{"compound": "AuIrF6", "space_group": "P-1", "method": "r2SCAN", "heat of formation [eV/atom]": -1.40}
{"compound": "hexagonal RbCuSe", "space_group": "P6₃/mmc, No. 194", "method": "HSE06", "mean atomic volume [Å^3/atom]": 26.6}
{"compound": "rhombohedral CsScSe₂", "space_group": "R-3m, No. 166", "method": "HSE06", "computed E_g [eV]": 2.16}
{"compound": "trigonal Sc₂NH₃", "space_group": "P-3m1, No. 164", "method": "r2SCAN", "computed E_g [eV]": 0.00}
{"compound": "monoclinic Cs₂TlBr₃", "space_group": "C2/m, No. 12", "method": "PBE", "heat of formation [eV/atom]": -1.49}
{"compound": "trigonal titanium orthosilicate", "space_group": "P3₁21, No. 152", "method": "r2SCAN", "heat of formation [eV/atom]": -3.09}
{"compound": "K2MnV2O7", "space_group": "P-421m", "method": "r2SCAN+U", "heat of formation [eV/atom]": -2.39}
{"compound": "orthorhombic rhodium oxyhydroxide", "space_group": "Pnnm, No. 58", "method": "r2SCAN", "theoretical density [g/cm³]": 6.91, "atomization energy per atom [eV/atom]": 4.38}